Na substituting for Ga at a mixed (a+c) threading dislocation in gallium(III) nitride (P63mc) (b = (1/3)⟨11-23⟩, u = [0001], gliding on (1-100), lowest-energy core of those found, linear defect density 1/(10.4 Å)) was studied in HSE06 on r²SCAN geometries (remark: the same calculation in r2SCAN missed its lab check in Si; may not be converged with the cell's size), where its segregation energy from the bulk (charge state -2) to the dislocation core (charge state 0), Fermi level at mid-gap, sign chosen so that positive means attraction equals 3.14 eV, its dislocation binding energy of the defect with charge +1, positive if attractive equals 5.18 eV, its dislocation binding energy of the defect with charge 0, positive if attractive equals 4.31 eV, its dislocation binding energy of the defect with charge -1, positive if attractive equals 3.36 eV and its dislocation binding energy of the defect with charge -2, positive if attractive equals 2.49 eV.
Within DFT (r2SCAN), Fe replacing Al at a screw-type threading dislocation with a c-type Burgers vector in aluminum nitride (P63mc) (Burgers vector b = [0001], ξ ∥ [0001], most stable core structure found, defect spacing of 10.0 Å along the dislocation line) (remark: this method missed its lab check in Si) is found to have a dislocation binding energy of the defect with charge 0, positive if attractive of 1.78 eV and a dislocation binding energy of the defect with charge -1, positive if attractive of 2.39 eV.
Within HSE06 on r²SCAN geometries, C-site N impurity at the 30-degree Shockley partial dislocation in carbon (Fd-3m) (Burgers vector 1/6⟨112⟩, line along ⟨110⟩, glide plane (111), core structure: glide set, with its core atoms paired along the line, one defect per 10.1 Å of line) (remark: the same calculation in r2SCAN missed its lab check in Si) is found to have a segregation energy from the bulk (charge state +1) to the dislocation core (charge state 0), Fermi level at mid-gap, sign chosen so that positive means attraction of 2.11 eV, a dislocation binding energy of the defect with charge +1, positive if attractive of 0.51 eV, a dislocation binding energy of the defect with charge 0, positive if attractive of 2.90 eV and a dislocation binding energy of the defect with charge -1, positive if attractive of 4.06 eV.
Within HSE06 on r²SCAN geometries, H on an interstitial site at the Shockley partial with a 90° angle between Burgers vector and dislocation line in germanium (Fd-3m) (Burgers vector 1/6⟨112⟩, line along ⟨110⟩, glide plane (111), core structure: glide set, with the double-period reconstruction, one defect per 16.1 Å of line) (remark: the same calculation in r2SCAN missed its lab check in Si; an electronic state is unsure) is found to have a dislocation binding energy for a Fermi level 0.04 eV above the valence band maximum, positive if attractive of 0.45 eV and a dislocation binding energy for a Fermi level 0.61 eV above the valence band maximum, positive if attractive of 0.76 eV.
Within dielectric-dependent r²SCAN hybrid on r²SCAN geometries, V replacing Si at the 90° Lomer dislocation in silicon (Fd-3m) (Burgers vector 1/2⟨110⟩, line along ⟨110⟩, glide plane (001), core structure: 5/7 ring, one defect per 15.4 Å of line) (remark: the same calculation in r2SCAN missed its lab check; the crystal between the cell's cores is strongly sheared) is found to have a dislocation binding energy of the defect with charge -1, positive if attractive of 1.24 eV.
S on C's site at the C core of the basal 30° Shockley partial in SiC (P63mc) (4H polytype, Burgers vector 1/3⟨1-100⟩, line along ⟨11-20⟩, glide plane (0001), core structure: glide set, with its core atoms paired along the line, one defect per 12.3 Å of line) was studied in HSE06 on r²SCAN geometries (remark: the same calculation in r2SCAN missed its lab check in Si), where its dislocation binding energy for a Fermi level 0.46 eV above the valence band maximum, positive if attractive equals 0.70 eV and its dislocation binding energy for a Fermi level 2.39 eV above the valence band maximum, positive if attractive equals 3.47 eV.
Within r²SCAN on PBEsol geometries, Bi on Ir's site at the 1/2⟨110⟩ 60° dislocation in Ir (Fm-3m) (Burgers vector 1/2⟨110⟩, line along ⟨110⟩, glide plane (111), one defect per 8.1 Å of line) (remark: this method missed its lab check in other metals) is found to have a dislocation binding energy Eb (Eb > 0 means attraction) of 1.91 eV.
W_Pd at the 1/2⟨110⟩ edge dislocation in palladium (Fm-3m) (b = 1/2⟨110⟩, line direction ⟨112⟩, slip plane (111), defect spacing of 9.5 Å along the line) was studied in RPBE on PBEsol geometries (remark: the same calculation in r2SCAN missed its lab check; only the best place tried, as it's hardly bound or is repelled), where its dislocation binding energy Eb (Eb > 0 means attraction) equals -0.08 eV.
Within DFT (r2SCAN), the As vacancy at the Ga-core 90° Shockley partial in gallium(III) arsenide (F-43m) (Burgers vector 1/6⟨112⟩, line along ⟨110⟩, glide plane (111), core structure: glide set, with the double-period reconstruction, one defect per 16.0 Å of line) (remark: this method missed its lab check in Si) is found to have a dislocation binding energy of the defect with charge 0, positive if attractive of 1.56 eV.
Si_Ta at the 1/2⟨111⟩ edge dislocation in tantalum metal (Im-3m) (b = 1/2⟨111⟩, line direction ⟨112⟩, slip plane (110), defect spacing of 8.0 Å along the line) was studied in RPBE on PBEsol geometries (remark: the same calculation in r2SCAN missed its lab check), where its dislocation binding energy Eb (Eb > 0 means attraction) equals 1.00 eV.
Within r²SCAN on PBEsol geometries, substitutional Mn solute on the Ru site at the core of a basal-slip ⟨a⟩ edge dislocation in ruthenium metal (P63/mmc) (b = 1/3⟨11-20⟩, ξ ∥ ⟨1-100⟩, gliding on (0001), periodic images of the defect 9.3 Å apart along the line) (remark: this method missed its lab check in other metals; relaxed with another moment than this method's) is found to have a dislocation binding energy Eb (Eb > 0 means attraction) of 0.52 eV.
Cr_Mo at the 1/2⟨111⟩ screw dislocation in molybdenum (Im-3m) (slip vector 1/2⟨111⟩, line sense along ⟨111⟩, one defect per 8.1 Å of dislocation length) was studied in RPBE on PBEsol geometries (remark: the same calculation in r2SCAN missed its lab check in other metals), where its dislocation binding energy Eb (Eb > 0 means attraction) equals 0.09 eV.